Relaxed structures from a DFT study of an O vacancy near the interface of nitrided SiO2 on Si(001)

They can include metastable forms and reference structures, such as a clean host or a free molecule. Learned potentials proposed many of the starting structures, and made any amorphous part.

A periodic cell (H10N18O157Si338, charge +1, net moment 1 μB), relaxed in HSE06:
523
Lattice="12.1738 12.1738 0 -12.1738 12.1738 0 0.1774 0.0424 29.7856" pbc="T T T"
O -7.331 9.804 0.122
O 0.74 5.766 0.157
O 4.89 9.845 0.182
O 0.722 17.955 0.159
Si -1.479 11.739 0.331
Si 10.706 11.751 0.384
Si -10.534 12.494 0.405
Si 1.608 12.488 0.373
O -4.953 14.773 0.368
O 7.2 14.77 0.365
Si 4.028 5.393 0.593
Si -1.428 7.884 0.612
Si -5.847 10.351 0.593
Si 6.381 10.369 0.632
Si -3.406 15.228 0.597
Si 8.739 15.249 0.601
Si 4.004 17.545 0.579
Si -1.416 20.093 0.631
O 1.287 3.418 0.685
Si -8.792 9.245 0.657
Si 3.434 9.304 0.733
Si -6.397 14.115 0.703
Si 5.762 14.098 0.695
O 1.248 15.594 0.678
Si -3.696 7.003 0.773
Si -3.676 19.158 0.766
Si 0.064 6.347 1.571
Si 0.059 18.536 1.581
Si 1.425 2.223 1.792
Si -1.236 9.888 1.809
Si -2.384 13.43 1.754
Si 9.784 13.456 1.764
Si 1.394 14.387 1.772
Si -3.577 4.977 1.935
Si 3.748 7.31 1.892
Si 7.35 8.641 1.923
Si -4.847 8.658 1.917
Si -9.753 10.907 1.943
Si 4.841 15.842 1.934
Si -7.315 15.858 1.945
Si -3.554 17.138 1.933
Si 3.737 19.467 1.875
Si -1.242 22.071 1.857
Si 2.422 10.956 1.971
Si -6.094 12.199 1.993
Si 6.097 12.213 2.019
Si -0.528 1.845 3.125
Si -1.614 5.446 3.109
Si 1.831 6.764 3.136
Si -0.539 14.009 3.125
Si -1.608 17.625 3.119
Si 1.831 18.936 3.138
Si -6.636 7.919 3.247
Si -3.016 9.294 3.245
Si 0.594 10.306 3.245
Si -4.163 12.776 3.214
Si 8.019 12.797 3.236
Si -5.432 16.503 3.232
Si 6.723 16.499 3.229
Si 5.553 7.923 3.259
Si 9.155 9.288 3.275
Si -7.947 11.623 3.296
Si 4.236 11.647 3.317
Si 3.066 15.144 3.272
Si -9.087 15.156 3.286
Si 0.605 22.478 3.259
Si -2.323 7.335 4.447
Si 0.04 0.024 4.543
Si -1.116 3.653 4.539
Si 2.428 4.896 4.504
Si 0.034 12.193 4.543
Si -4.8 14.635 4.538
Si -1.117 15.822 4.538
Si 2.423 17.061 4.497
Si -2.32 19.505 4.468
Si -6.039 6.113 4.614
Si 1.246 8.512 4.594
Si -7.282 9.755 4.578
Si 4.894 9.762 4.581
Si 7.372 14.65 4.555
Si -6.028 18.287 4.621
Si 1.251 20.682 4.603
Si -3.602 11.027 4.668
Si 8.569 11.034 4.68
Si -8.477 13.404 4.692
Si 3.696 13.421 4.706
Si -2.965 3.077 5.901
Si 0.663 4.279 5.926
Si 4.269 5.49 5.896
Si -4.149 6.722 5.87
Si -0.579 7.919 5.923
Si -9.087 9.129 5.941
Si 3.083 9.131 5.935
Si -5.454 10.37 5.945
Si -2.97 15.244 5.893
Si 0.663 16.446 5.926
Si 4.263 17.66 5.892
Si -4.149 18.896 5.885
Si -0.572 20.09 5.935
Si 6.716 10.379 5.954
Si -1.748 11.606 5.967
Si 10.431 11.607 5.968
Si -10.336 12.79 5.965
Si 1.834 12.786 5.966
Si -6.603 14.018 5.951
Si 5.57 14.031 5.966
Si 1.264 2.465 7.298
Si -3.572 4.906 7.264
Si 0.043 6.102 7.282
Si 3.69 7.301 7.285
Si -4.796 8.526 7.258
Si 7.373 8.533 7.264
Si -1.158 9.747 7.293
Si 2.47 10.948 7.296
Si -9.701 10.952 7.295
Si -6.033 12.187 7.311
Si 6.136 12.193 7.32
Si -2.37 13.436 7.289
Si 9.808 13.437 7.291
Si 1.261 14.636 7.3
Si -7.26 15.852 7.273
Si 4.914 15.862 7.284
Si -3.577 17.071 7.264
Si 0.047 18.268 7.286
Si 3.693 19.469 7.286
Si -1.154 21.923 7.297
Si 3.097 3.059 8.648
Si -6.628 7.9 8.618
Si 5.537 7.908 8.622
Si -2.989 9.138 8.642
Si -7.871 11.57 8.645
Si 4.297 11.569 8.648
Si -4.188 12.79 8.639
Si 7.987 12.793 8.639
Si -5.425 16.469 8.618
Si 6.756 16.48 8.622
Si -1.767 17.672 8.646
Si -2.99 21.315 8.641
Si -0.551 1.861 8.659
Si -1.765 5.508 8.651
Si 1.869 6.701 8.651
Si 0.667 10.325 8.663
Si -0.557 14.033 8.658
Si 3.094 15.235 8.65
Si 1.874 18.867 8.653
Si 0.673 22.503 8.664
Si -1.139 3.696 10.004
Si 2.508 4.892 10.018
Si -6.014 6.109 10.022
Si 6.147 6.106 10.01
Si -2.383 7.322 10.025
Si 1.257 8.499 10.04
Si -7.26 9.721 9.977
Si 4.899 9.724 9.99
Si -3.591 10.959 9.997
Si 8.58 10.961 9.998
Si -12.105 12.18 9.98
Si 0.06 12.176 9.975
Si -8.484 13.397 9.99
Si 3.683 13.396 9.989
Si -4.807 14.628 9.962
Si 7.371 14.633 9.959
Si -1.145 15.865 10.005
Si 2.512 17.062 10.029
Si -2.387 19.491 10.011
Si 1.268 20.674 10.031
Si -2.977 3.083 11.316
Si -5.434 10.329 11.324
Si 6.733 10.332 11.326
Si -1.745 11.555 11.333
Si 10.43 11.556 11.328
Si -6.641 14.012 11.301
Si 5.532 14.016 11.289
Si -2.981 15.248 11.319
Si 0.688 4.279 11.376
Si 4.327 5.525 11.394
Si -4.195 6.703 11.403
Si -0.572 7.911 11.414
Si 3.084 9.11 11.391
Si -10.294 12.767 11.364
Si 1.868 12.766 11.356
Si 0.684 16.444 11.375
Si 4.34 17.696 11.403
Si -4.202 18.866 11.382
Si -0.568 20.08 11.387
Si 3.105 21.277 11.374
Si -6.08 12.163 12.628
Si 6.077 12.171 12.622
Si -2.33 13.417 12.617
Si 9.846 13.422 12.609
Si 1.325 2.442 12.704
Si -3.574 4.852 12.748
Si -4.826 8.54 12.739
Si 7.336 8.524 12.716
Si -9.718 10.916 12.721
Si 2.416 10.926 12.734
Si 1.312 14.601 12.705
Si -7.183 15.84 12.673
Si 4.998 15.829 12.679
Si -3.586 17.025 12.738
Si 0.047 18.25 12.745
Si -1.163 21.926 12.732
Si 0.044 6.069 12.766
Si 3.703 7.332 12.816
Si -1.169 9.764 12.756
Si 3.728 19.513 12.815
Si -4.205 12.81 13.849
Si 7.96 12.826 13.832
Si -0.518 1.818 14.021
Si 9.169 9.133 14.049
Si -7.883 11.525 14.032
Si 4.261 11.545 14.019
Si -0.521 13.976 14.034
Si -8.974 15.222 14.016
Si 3.192 15.208 14.003
Si -1.754 5.384 14.146
Si -3.006 9.167 14.089
Si -5.397 16.401 14.11
Si 6.79 16.398 14.113
Si -1.754 17.567 14.112
Si 1.844 18.881 14.118
Si 0.651 22.474 14.142
Si 1.829 6.711 14.152
Si 5.568 7.941 14.168
Si -6.592 7.958 14.19
Si 0.616 10.341 14.191
Si 8.515 11.074 15.227
Si -3.632 11.109 15.303
Si 2.527 16.994 15.345
Si 2.523 4.821 15.383
Si -2.38 7.278 15.369
Si -12.069 12.199 15.426
Si -8.375 13.385 15.353
Si 3.745 13.382 15.37
Si -4.754 14.506 15.352
Si 7.413 14.501 15.37
Si -2.378 19.44 15.357
Si -1.135 3.526 15.528
Si 4.923 9.833 15.497
Si 0.018 12.214 15.52
Si -1.124 15.726 15.484
Si -6.004 18.204 15.486
Si 6.184 18.201 15.484
Si 1.18 8.508 15.596
Si -7.196 9.852 15.556
Si 1.215 20.662 15.573
Si 10.192 12.097 16.509
Si 6.58 11.162 16.602
Si -6.39 13.409 16.62
Si 5.757 13.402 16.594
Si 0.889 3.82 16.729
Si 4.18 5.811 16.724
Si -4.227 6.947 16.724
Si -5.525 11.171 16.704
Si -2.05 12.166 16.684
Si -10.259 13.062 16.695
Si 1.861 13.083 16.735
Si 9.375 14.43 16.671
Si -2.801 14.565 16.661
Si 0.887 16.033 16.702
Si 4.184 17.958 16.692
Si -4.238 19.139 16.709
Si 3.179 8.872 16.812
Si -0.76 20.202 16.843
Si 3.211 21.021 16.807
Si -0.8 8.069 16.877
H -1.381 9.44 16.941
H -1.326 21.579 16.904
O 3.715 7.347 17.025
O 7.25 8.476 17.013
O 3.733 19.491 17.025
O -4.925 8.439 17.057
O 1.406 2.348 17.266
O 1.395 14.571 17.271
O -9.788 12.086 17.925
O 0.714 4.8 18.016
O 2.334 12.145 17.998
H 5.622 13.902 17.992
H -6.585 13.98 17.979
O 0.743 17.057 17.962
N 10.015 11.256 18.09
O -3.15 15.365 18.094
O 4.26 5.167 18.223
N -2.19 11.341 18.236
O 9.098 14.977 18.244
O 4.248 17.276 18.176
N 7.176 10.784 18.311
N 3.025 9.487 18.449
O 0.436 10.455 18.388
N -4.948 10.748 18.365
Si 8.456 11.894 18.37
O 0.459 22.622 18.354
Si 7.05 9.081 18.516
N -9.16 9.421 18.458
Si -5.128 9.045 18.561
Si -10.173 10.768 18.784
Si 1.97 10.796 18.822
Si -3.734 6.58 19.009
Si -3.747 18.841 19
O -6.61 8.756 19.083
O 5.582 8.759 19.053
Si -3.678 11.649 19.093
Si -0.959 22.719 19.1
Si -0.965 7.457 19.23
Si -0.961 10.567 19.198
Si -0.968 19.612 19.197
O -3.969 13.249 19.279
O -4.875 5.515 19.436
O 8.137 8.259 19.408
O -4.113 8.131 19.466
Si -3.78 14.852 19.499
Si 0.87 17.394 19.536
O -4.993 17.981 19.533
Si 0.878 5.223 19.563
Si -8.109 8.678 19.64
Si 4.081 8.746 19.623
N -2.203 18.369 19.647
Si 3.848 5.595 19.736
N -2.18 6.173 19.693
O 0.46 6.794 19.687
Si 8.577 14.717 19.729
Si 3.868 17.678 19.702
O 0.445 18.966 19.721
O 3.746 7.196 19.947
O 8.762 12.918 19.899
O -5.248 15.443 19.899
N -1.289 21.197 19.915
N -1.21 9.005 20.036
O 7.047 15.175 20.036
O 3.81 19.277 19.951
O 2.381 4.991 20.084
O 2.376 17.129 20.061
O 11.291 11.749 20.252
O -0.266 16.525 20.293
O -0.223 4.384 20.402
O -10.17 11.092 20.359
O 1.994 11.052 20.414
O -0.809 11.685 20.382
Si 6.628 16.708 20.524
O -3.385 11.141 20.607
Si -5.597 16.892 20.551
O 5.029 16.929 20.574
O 4.981 4.925 20.678
Si -1.791 16.964 20.689
Si -1.738 4.836 20.787
N -2.762 15.468 20.779
N -2.649 3.295 20.929
O -8.22 9.533 21.017
O 4.041 9.617 20.993
Si 9.908 12.118 20.981
O 9.311 10.684 21.371
Si -2.06 11.671 21.412
Si -1.922 21.49 21.501
Si -9.334 10.541 21.629
Si 2.925 10.594 21.653
Si -1.43 9.017 21.778
O 7.376 17.101 21.906
O -4.817 17.183 21.943
O -2.312 13.074 22.065
O -2.735 8.194 22.243
O 10.025 13.124 22.179
O -1.687 17.515 22.23
O -2.921 20.428 22.157
O -1.687 5.373 22.329
O 3.51 11.952 22.302
Si -2.851 14.566 22.293
O -1.677 10.495 22.419
O -8.757 11.851 22.369
Si 9.429 14.605 22.47
O -0.702 21.672 22.547
O -0.117 8.484 22.562
O 1.919 21.837 22.614
O 2.153 9.755 22.783
O -6.376 12.727 23.006
O -4.318 14.385 22.996
O 5.86 12.761 23.067
O 7.949 14.377 23.105
Si -5.107 5.614 23.342
O -1.789 15.182 23.325
O 5.472 17.654 23.386
Si -5.113 17.805 23.405
O -1.709 3.058 23.497
O 5.464 5.543 23.47
O -4.725 7.178 23.488
Si -1.191 16.662 23.524
Si 0.603 21.598 23.5
Si -1.167 4.573 23.646
Si 0.928 9.136 23.616
Si -7.883 12.488 23.556
Si 4.33 12.52 23.558
O 0.416 16.635 23.596
O -4.702 19.356 23.63
O 0.431 4.574 23.7
Si -3.439 8.157 23.71
Si -3.423 20.351 23.709
Si -5.219 13.396 23.932
O 2.922 17.427 23.907
O 2.913 5.289 24.027
Si 6.992 13.417 24.025
O -8.364 13.933 24.15
O 3.846 13.957 24.166
O -3.814 9.627 24.305
O 8.424 9.651 24.323
O 0.701 20.196 24.312
O -4.371 4.758 24.504
O -4.325 12.21 24.52
O -4.388 16.905 24.535
H -2.38 19.75 24.532
Si 4.394 5.449 24.645
O 1.389 7.945 24.602
O 0.319 10.291 24.552
O 7.861 12.222 24.617
Si 4.39 17.619 24.555
O 0.506 22.759 24.6
H -2.528 7.524 24.654
O 4.231 11.415 24.735
Si 1.591 16.897 24.661
Si 1.607 4.721 24.784
O -7.913 11.427 24.77
O -1.818 17.206 24.903
O -1.833 5.101 25.008
O 10.28 11.476 25.027
Si -3.489 10.99 25.142
O -1.939 11.455 25.065
Si 8.735 11.002 25.177
O -6.015 14.128 25.179
O 6.178 14.17 25.239
Si -7.566 14.631 25.414
Si 4.617 14.672 25.434
O 4.657 16.293 25.446
O 4.571 19.006 25.361
O 4.553 6.801 25.511
O -7.51 16.253 25.466
O 1.882 3.353 25.585
O 1.878 15.593 25.561
Si -3.21 16.817 25.649
Si -3.247 4.649 25.673
Si -0.574 10.915 25.73
O 1.179 18.025 25.709
Si 0.663 19.522 25.794
Si -0.532 23.169 25.756
O 1.188 5.733 25.948
O 5.364 9.413 25.944
Si 0.871 7.29 25.988
O -6.812 9.413 25.953
O -0.71 7.421 26.237
Si -7.753 10.721 26.194
Si 4.38 10.696 26.159
O -3.124 15.339 26.293
O 9.027 15.328 26.281
Si -6.975 7.866 26.439
O -0.83 19.447 26.38
Si 5.235 7.883 26.503
O 0.288 12.036 26.499
O 0.254 24.25 26.627
O 2.987 10.076 26.719
O -3.844 10.793 26.704
O 8.417 10.793 26.74
O -0.959 21.968 26.732
O -9.154 10.164 26.772
O -3.498 17.866 26.817
O -3.603 5.633 26.872
O -5.538 7.359 26.907
O 6.686 7.373 26.915
O -0.999 9.859 26.867
N -8.402 14.239 26.894
N 3.763 14.285 26.9
O 1.538 20.28 26.906
Si 2.298 2.959 27.102
Si 2.266 15.158 27.071
O -3.024 8.162 27.224
O 1.602 7.939 27.253
Si -1.429 8.386 27.312
O -7.249 11.823 27.285
O 4.848 11.813 27.251
O -3.032 20.398 27.35
Si -1.431 20.572 27.359
Si -4.104 7.005 27.526
O -1.389 13.69 27.5
Si -4.064 19.175 27.543
O -1.377 1.599 27.573
Si -2.792 14.459 27.618
Si 9.367 14.491 27.637
O 4.101 20.065 27.627
Si 2.764 20.99 27.632
Si 2.831 8.822 27.74
O 1.142 14.194 27.666
O 1.164 2.047 27.756
O 4.213 7.968 27.754
Si 0.051 13.029 27.756
H -4.919 13.538 27.81
Si 0.044 0.915 27.858
N -3.955 13.24 27.875
N 8.239 13.242 27.899
H 7.267 13.52 27.859
O 2.361 4.249 28.099
Si -3.745 11.564 28.128
Si -7.952 13.072 28.07
Si 4.196 13.08 28.053
O 2.278 16.439 28.08
Si 8.477 11.571 28.16
O -0.917 8.095 28.801
O -0.857 20.413 28.845
O -2.706 3.38 28.87
O -2.319 11.351 28.897
O 9.912 11.36 28.907
O -2.65 15.497 28.871
O -4.875 10.851 29.039
O -9.209 12.628 28.998
O 2.937 12.648 28.976
O -6.843 13.743 29.034
O 5.33 13.702 29.023
O -4.241 6.795 29.103
O 7.342 10.865 29.067
O -4.222 18.883 29.108
H 5.104 5.633 29.212
H 5.075 17.789 29.194
O 2.503 21.301 29.187
O 2.569 9.264 29.255
N 0.208 12.309 29.345
N 0.216 0.172 29.423
Si 2.092 4.703 29.648
Si 2.054 16.877 29.64
